DFT results

According to r2SCAN meta-GGA, La2Y2GePTe2 (P2/m) has a density of electronic states g(E) within roughly 0.4 eV on either side of the Fermi level of 0.300 states/eV per atom, a max. Γ phonon freq. (computed cell) of 262.3 cm⁻¹ and a formation energy referenced to the P2/m phases of La4GePTe2 and Y4GePTe2 of 27.34 meV atom⁻¹.